MS2 predicts that VTi2SSe5 in P3m1 has a total magnetic moment per atom of 0.12 μB/atom.
DFT-PBEsol gives NiFe3 in P2/m a total magnetic moment per atom of 2.04 μB/atom.
DFT-r2SCAN gives NiMn2O2F5 in P-1 a total magnetic moment per atom of 0.90 μB/atom.
DFT-r2SCAN gives Ag3Ni4Ir in P3m1 a total magnetic moment per atom of 0.44 μB/atom.
BLYP gives BaSrCo4O8 in P-3 (+1.5% uniaxial strain along [0001]) a total magnetic moment per atom of 0.00 μB/atom.
AM05 gives RuTi3 in Fm-3m (pressurized to 2.5 GPa) a total magnetic moment per atom of 0.00 μB/atom.
DFT-PBEsol predicts that TbPtC2 in Amm2 (-1% uniaxial strain along [100]) has a total magnetic moment per atom of 1.44 μB/atom.
DFT-PBEsol predicts that GaAlCo2Ir2Ca4 in C2 has a total magnetic moment per atom of 0.16 μB/atom.
WC gives AlCoIrTi in F-43m a total magnetic moment per atom of 0.25 μB/atom.
DFT-PBEsol predicts that VSn2 in P6422 (on the lattice of NbSn2) has a total magnetic moment per atom of 0.22 μB/atom.
DFT-r2SCAN predicts that manganese(III) oxide in R-3 has a total magnetic moment per atom of 1.60 μB/atom.
DFT-r2SCAN gives FeCo2Te4 in C2/m a total magnetic moment per atom of 0.33 μB/atom.
DFT (LDA) gives Pd7Fe in Fm-3m (under biaxial strain of +2.25% in the (110) plane) a total magnetic moment per atom of 0.62 μB/atom.
DFT-PBEsol gives Co2RhMgC in P4/mmm a total magnetic moment per atom of 0.20 μB/atom.
DFT (LDA) gives Rh5Co3 in P4/mmm a total magnetic moment per atom of 0.56 μB/atom.
DFT (LDA) gives BeMnTe2 in I-42d a total magnetic moment per atom of 0.00 μB/atom.
DFT-PBEsol gives BiMn2Na3O6 in C2/m (pressurized to 15 GPa) a total magnetic moment per atom of 0.00 μB/atom.
DFT (LDA) gives BaVCl6 in R-3 (spins 120° spiral) a total magnetic moment per atom of 0.00 μB/atom.
DFT-r2SCAN gives Cr3NiAl4 in P4/mmm a total magnetic moment per atom of 1.04 μB/atom.
DFT-PBEsol gives TiAg in I41/amd a total magnetic moment per atom of 0.68 μB/atom.
DFT-PBEsol gives V2OF5 in C2 (under biaxial strain of -1.2% in the (001) plane) a total magnetic moment per atom of 0.38 μB/atom.
DFT-PBEsol gives AcMnTeO6 in P312 a total magnetic moment per atom of 0.22 μB/atom.
optB88-vdW predicts that K2MoOCl5 in I4mm has a total magnetic moment per atom of 0.11 μB/atom.
DFT-r2SCAN gives Ni9FeMn2 in P-3m1 a total magnetic moment per atom of 1.38 μB/atom.